First-principles data

β-Si3N4(0001) with 6.0 NH and 6.0 Si-H per nm², etch step (*N)2(*NH)SiH + H2O(g) → (*N)2SiH(OH)···*NH2 (H2O adding across the Si-N back bond (to *NH)), supercell cross-section 1.50 nm²
functional: RPBE//r2SCAN+rVV10
remark: not checked against measurements
pre-reaction adsorption energy (negative = favorable): 0.04 eV
ΔE_rxn from isolated reactants to product: 1.02 eV

CH3 adsorbed on Co/Si-terminated CoSi(100) precovered with 1.9 (EtCp) per nm², cell cross-section 1.56 nm^2
functional: rev-vdW-DF2
net adsorbate charge (Bader partitioning of the electron density): -0.65 e
change in surface work function after adsorption: -0.04 eV
highest-frequency harmonic mode of the adsorbate: 3043 1/cm

amorphous SiO2 with 2.1 OSiMe3 and 2.1 OH groups per nm², recoil ejection of Si(OH)2 from the surface, single trajectory, recoil energy 17.43 eV, whole Si(OH)2 group kicked along the outward surface normal, 2 Si–O bonds to the surface, group's Si atom 4.83 Å below the topmost atom, 1.45 nm² cell, 0 K
functional: r2SCAN molecular dynamics
remark: may be off, as the trajectory didn't conserve energy well; a learned potential made the glass
emission angle θ with respect to the surface normal as the SiO(OH)2 comes clear: 53 °
in-plane centre-of-mass kinetic energy of the SiO(OH)2 group as it comes free: 1.02 eV
internal (rotational + vibrational) kinetic energy of the ejected SiO(OH)2 as it comes clear: 1.21 eV
kinetic energy in the slab upon escape of the SiO(OH)2 species: 3.46 eV
greatest atomic displacement in the substrate at the instant the recoiling SiO(OH)2 escapes: 3.76 Å

CH2 on the mixed aluminum/ruthenium-terminated RuAl (110) surface
functional: rev-vdW-DF2
shortest C-Ru distance (adsorbate C, surface Ru): 2.10 Å
shortest C-Al distance (adsorbate C, surface Al): 2.21 Å
longest C-H bond length in the adsorbate: 1.12 Å

an antiparallel bilayer of CdI2-type ZnCl2 on HfS2 in AbC BaC stacking, sites lettered from the bottom, anions in capitals, strained to a common lattice
functional: LDA
remark: not checked against measurements
valence band edge referenced to the upper vacuum level: -6.231 eV
conduction-band minimum (CBM) measured from the upper-surface vacuum level: -5.435 eV

HfO2:Lu (Pca2₁, 6.25% cation-site substitution, 1.56% of O sites vacant for charge balance), film orientation (001), biaxial strain -2%, one Hf30Lu2O63 SQS, switching path: uniform, via Pbcm, oxygen through the cation planes
functional: r2SCAN+rVV10
remark: this method missed its lab check; real films switch at far lower fields
intrinsic coercive field from the maximum slope of the switching path, forward: 21.0 MV/cm
intrinsic coercive field from the maximum slope of the switching path, backward: 20.5 MV/cm

zinc-blende SiC, Ag atom occupying a Si lattice site, net magnetization 2 μB (q = -1), 1 μB (q = -2)
functional: r²SCAN
remark: the spin is unsure; one charge would lose its carrier to a band; from an extrapolated curve; such values missed their lab check
reorganization energy in charge state -1, from the optimized geometry of charge state -2: 0.23 eV
Huang-Rhys parameter for charge state -1, from the relaxed geometry of charge state -2: 3.4

theta-Al2O3, H–Ga complex (H_i–Ga_Al), net charge 0, electron spin 1/2, host Al site with 4 bonds to O averaging 1.77 Å, symmetry close to C1
functional: HSE06
remark: this charge is never the stable one
total net spin on aluminum atoms: 0.04 electrons
total net spin on gallium atoms: 0.03 electrons
total net spin on hydrogen atoms: 0.51 electrons
total net spin on oxygen atoms: 0.41 electrons